DFT results

With PBEsol ΔSCF on r2SCAN+rVV10 geometries, we obtain for a surface Mo atom (bonded to 10 Mo, and to C and O of the adsorbate; 0.1 Å above the adsorbate-free surface's top heavy atom; one of 6 alike) beside the adsorbed product of the step W(CO)5* → W(CO)4* + CO* (earlier: W(CO)6 dissociates at its bond to CO) on bare Mo(110) (coverage 0.89 per nm²) (remark: its lab check passed, but had no case like this; the product may have lower forms) a Mo 3d5/2 core-level binding energy relative to EF (calibrated against one experimental peak) of 227.79 eV and a Mo 3d5/2 core-level shift with respect to the substrate line of -0.10 eV.
Calculations on P21/c monoclinic ZrO2 with 6.25% Gd and 6.25% Ga cation-site substitution and 3.12% compensating O-site vacancies (fully relaxed, single Zr28Gd2Ga2O62 SQS) with r2SCAN+rVV10 yield a direction-averaged clamped-strain static permittivity of 20.3, a smallest principal static relative permittivity, strain-clamped of 17.3, a middle principal static relative permittivity at fixed strain of 21.1 and a largest principal static relative permittivity ε^S of 22.5.
With ωB97M-V//ωB97X-D3(BJ), we obtain for the gas-phase dissociative electron attachment e⁻ + BH(NEt2) → B(NEt2) + H⁻ (remark: not checked against measurements) a thermochemical threshold at 0 K of 2.08 eV.
With r2SCAN, we obtain for an In atom (bonded to 7 O at 2.17 to 2.45 Å) in amorphous In-Ga-Zn oxide (In:Ga:Zn = 10:1:1) (defect-free, quenched sample 2) (remark: such values missed their lab check, which had only other elements; a learned potential made the glass) a ¹¹⁵In nuclear quadrupole coupling constant (C_Q) of 203 MHz and a quadrupolar asymmetry parameter ηQ of 0.69.